First-principles data

Task: estimate the HSE06 (partly with r2SCAN force constants) + T-matrix result for interstitial Zn in zinc-blende InAs (space group F-43m) (charge +2) (remark: not checked against measurements; the defect's scattering is probably a little low; a charged defect's resonance can depend on the cell's size).
Answer: ν_res, lowest resonant scattering frequency of phonons, sharp or broad, from phase shifts 2.4 THz

Task: estimate the HSE06 (partly with r2SCAN force constants) + T-matrix result for the point defect W_i in zincblende GeSi (space group F-43m) (ordered model, charge q = 0) (remark: not checked against measurements; from a small supercell, whose images affect the defect strongly; the real, disordered material conducts heat much less well).
Answer: ν_res, lowest resonant scattering frequency of phonons, sharp or broad, from phase shifts 4.5 THz

Q: What does PBEsol (partly with r2SCAN force constants) + T-matrix give for the point defect Au_Ga in cubic gallium arsenide (in the q = -2 charge state) (remark: not checked against measurements; the defect's scattering is probably a little low; a charged defect's resonance can depend on the cell's size; from a small supercell, whose images affect the defect strongly)?
A: The ν_res, lowest resonant scattering frequency of phonons, sharp or broad, from phase shifts is 1.2 THz.

Task: estimate the HSE06 (partly with r2SCAN force constants) + T-matrix result for substitutional vanadium in carbon (space group Fd-3m) (defect charge +1, V relaxes away from the ideal site) (remark: not checked against measurements; from a small supercell, whose images affect the defect strongly).
Answer: ν_res, lowest resonant scattering frequency of phonons, sharp or broad, from phase shifts 9.2 THz

Q: What does HSE06 (partly with r2SCAN force constants) + T-matrix give for C on O's site in alpha-Al2O3 (space group R-3c) (charge +4, C relaxed off the site, like an interstitial beside a vacancy) (remark: not checked against measurements; the defect's scattering is probably a little low; a charged defect's resonance can depend on the cell's size)?
A: The ν_res, lowest resonant scattering frequency of phonons, sharp or broad, from phase shifts is 4.9 THz.

Task: estimate the r2SCAN + T-matrix result for Rh on Ge's site in diamond-cubic Ge (space group Fd-3m) (charge -1) (remark: not checked against measurements; rough, as its electronic state depends on the k-points).
Answer: ν_res, lowest resonant scattering frequency of phonons, sharp or broad, from phase shifts 1.0 THz

Task: estimate the PBEsol (partly with r2SCAN force constants) + T-matrix result for the point defect Be_C in 3C-silicon carbide (q = +4, Be displaced from the lattice site on relaxation, similar to a vacancy–interstitial complex) (remark: not checked against measurements; the defect's scattering is probably a little low; a charged defect's resonance can depend on the cell's size; from a small supercell, whose images affect the defect strongly).
Answer: ν_res, lowest resonant scattering frequency of phonons, sharp or broad, from phase shifts 5.8 THz

Task: estimate the PBEsol (partly with r2SCAN force constants) + T-matrix result for the point defect Al_Sn in rutile tin dioxide (space group P4_2/mnm) (in the q = -1 charge state) (remark: not checked against measurements; the defect's scattering is probably a little low; a charged defect's resonance can depend on the cell's size).
Answer: ν_res, lowest resonant scattering frequency of phonons, sharp or broad, from phase shifts 4.3 THz

Task: estimate the PBEsol (partly with r2SCAN force constants) + T-matrix result for interstitial Zn in diamond cubic Si (space group Fd-3m) (charge +1, 1 unpaired electron) (remark: not checked against measurements; leaves out scattering by the defect's spin or reorientation).
Answer: ν_res, lowest resonant scattering frequency of phonons, sharp or broad, from phase shifts 2.5 THz

Q: What does HSE06 (partly with r2SCAN force constants) + T-matrix give for the point defect N_i in zincblende indium phosphide (charge state q = 0, spin S = 1/2) (remark: not checked against measurements; leaves out scattering by the defect's spin or reorientation; from a small supercell, whose images affect the defect strongly; rough, as an atom is too loosely held to be harmonic)?
A: The ν_res, lowest resonant scattering frequency of phonons, sharp or broad, from phase shifts is 1.4 THz.

Task: estimate the r2SCAN + T-matrix result for the point defect Mn_Mg in magnesium oxide (space group Fm-3m) (q = +2, 3 unpaired spins) (remark: not checked against measurements; the defect's scattering is probably a little low; a charged defect's resonance can depend on the cell's size; leaves out scattering by the defect's spin or reorientation).
Answer: ν_res, lowest resonant scattering frequency of phonons, sharp or broad, from phase shifts 11 THz

Q: What does r2SCAN + T-matrix give for the point defect Ca_Ga in beta-gallium oxide (octahedrally coordinated Ga site, q = -1) (remark: not checked against measurements; the defect's scattering is probably a little low; a charged defect's resonance can depend on the cell's size)?
A: The ν_res, lowest resonant scattering frequency of phonons, sharp or broad, from phase shifts is 5.8 THz.

Q: What does HSE06 (partly with r2SCAN force constants) + T-matrix give for the point defect Nb_Si in β-silicon nitride (in the q = +1 charge state) (remark: not checked against measurements; the defect's scattering is probably a little low; a charged defect's resonance can depend on the cell's size; this method makes the pure crystal's conductivity far too high)?
A: The ν_res, lowest resonant scattering frequency of phonons, sharp or broad, from phase shifts is 4.5 THz.

Task: estimate the r2SCAN + T-matrix result for the point defect Si_Hf in m-hafnium oxide (charge-neutral defect, Si displaced from the lattice site after relaxation) (remark: not checked against measurements; the host's anharmonic force constants fit less well than usual).
Answer: ν_res, lowest resonant scattering frequency of phonons, sharp or broad, from phase shifts 4.4 THz

Q: What does r2SCAN + T-matrix give for the point defect H_i in cubic aluminum antimonide (in the q = -1 charge state) (remark: not checked against measurements; the defect's scattering is probably a little low; a charged defect's resonance can depend on the cell's size)?
A: The ν_res, lowest resonant scattering frequency of phonons, sharp or broad, from phase shifts is 1.8 THz.

Task: estimate the PBEsol (partly with r2SCAN force constants) + T-matrix result for the point defect Mo_B in zincblende boron arsenide (q = +1, 2 unpaired spins) (remark: not checked against measurements; leaves out scattering by the defect's spin or reorientation; from a small supercell, whose images affect the defect strongly).
Answer: ν_res, lowest resonant scattering frequency of phonons, sharp or broad, from phase shifts 2.3 THz

Task: estimate the HSE06 (partly with r2SCAN force constants) + T-matrix result for the point defect Al_Ga in indium gallium zinc oxide (space group R3m) (ordered model, charge q = 0) (remark: not checked against measurements; the real, disordered material conducts heat much less well).
Answer: ν_res, lowest resonant scattering frequency of phonons, sharp or broad, from phase shifts 5.0 THz